MgCd3Te4 (space group R3m) was studied in PET-OMat-S (machine-learned potential), where its cell volume per atom equals 36 A^3/atom.